Computed values

Task: estimate the r2SCAN result for LaBAs2 (I-42d).
Answer: magnetic moment 0.00 μB per atom

Task: estimate the HSE06 result for BaAuH (P-6m2).
Answer: calculated band-gap energy 2.11 eV